Si2Cl6 adsorption complex on OH-covered amorphous SiO2, with 4.1 OH groups/nm², non-dissociative adsorption, θ = 0.69 nm⁻²; r²SCAN+rVV10 (remark: one small patch, and a learned potential made the glass; the surface is metastable, as it has a lower form); distortion energy of the surface on adsorption: 0.05 eV; adsorbate distortion energy: 0.03 eV; interaction energy of adsorbate and substrate frozen in their adsorbed geometries: -0.86 eV; E_ads,nl (nonlocal dispersion part of the adsorption energy): -0.54 eV
gas-phase reaction HfCl4 + H2O → HfCl3(OH) + HCl; r²SCAN-D4//PBE0-D3(BJ) (remark: not checked against measurements; the saddle lies below the separated products; the barrier from the reactants' complex may be much higher); ΔH^‡ at 298 K for one step, referenced to isolated reactants: 5.5 kJ/mol
hydrogen interstitial near the interface between monoclinic HfO2(001) and amorphous SiO2, site in a-SiO2 at 1.5 Å from interface no. 1, bound to 1 O in the +1 state and to 1 Si in the -1 state; HSE06 (remark: one site in one model; this method missed its lab check); CTL (+1/-1) relative to the m-HfO2 VBM: 4.10 eV; (+1/-1) charge transition level below the CBM of monoclinic HfO2: 1.58 eV; E(+1/-1) − E_V, with E_V of amorphous SiO2: 4.64 eV; trap depth below the conduction band of amorphous SiO2, +1/-1 transition: 2.83 eV
complex of Ti_Mo and a nearby H adatom in unsupported monolayer 2H-MoS2; HSE06 (remark: the same atoms are lower as another defect; a lower bound, as the guest's own compounds aren't counted; not checked against measurements); Mo-rich formation energy of the neutral defect, with Ti and H chemical potentials set by hcp Ti and gaseous H2: 0.02 eV; S-rich formation energy of the neutral defect, with Ti and H chemical potentials set by hcp Ti and gaseous H2: -2.90 eV
Si4O5N2/Si(001), Si dangling bond (backed by three Si, a centre of the Pb family) near the interface, 0.9 Å into the Si from interface 1, total charge +1, reaction: among the atoms of Si-H + H in a bond of the channel, a step that breaks Si-H and Si-H and forms Si-Si and H-H; HISS + transition-state theory with a kT/h prefactor (remark: one path at one site in one model; a more direct path may be much lower; the H2 is bound to the site; the end differs between HSE06 and r2SCAN; the same calculation in HSE06 missed its lab check); log10 k_r (s⁻¹, ZPE-corrected, T = 125 °C): 9.8; log10 k_r (s⁻¹, ZPE-corrected, T = 400 °C): 11.3
Sc-doped wurtzite AlN with Sc on 25% of cation sites, filling adjacent (0001) planes one after another, stress-free Al36Sc12N48 supercell, coherent polarization reversal via the layered hexagonal structure; LDA; spontaneous polarisation along c, taken as half the switched charge: 124.5 μC/cm²
Mo(110) (clean surface), reaction Mo(CO)6 → Mo(CO)5* + CO* at a full inhibitor layer of 1-hexyne (bound by BuCCH → C6H9* + ½ H2; 5.9 per nm²), surface cell area 1.54 nm², p = 10 Pa; transition-state theory on optB88-vdW//r²SCAN+rVV10 (remark: not checked against measurements; from a constrained structure, not a true saddle; with estimated vibrations); activation energy for reaction out of the adsorbed state from the Arrhenius equation at 250 °C: 5.47 eV; log k (base 10, k in s⁻¹) for the surface reaction from the adsorbed state at 250 °C: -43.7; log10 of the reactive uptake coefficient at 250 °C: -56.9
low-density amorphous InGaZnO4 (4.75 g/cm³), Ga atom (bonded to 4 O; 3.97 Å from the defect) at an O vacancy (charge 0; the missing O was bonded to 2 Ga and 1 Zn; nearest metals Ga at 2.1 Å, Ga at 2.4 Å, Zn at 2.6 Å, In at 3.6 Å and In at 3.6 Å); HSE06 on r²SCAN geometries (remark: such values missed their lab check; a learned potential made the glass); C_Q(⁷¹Ga): 27.0 MHz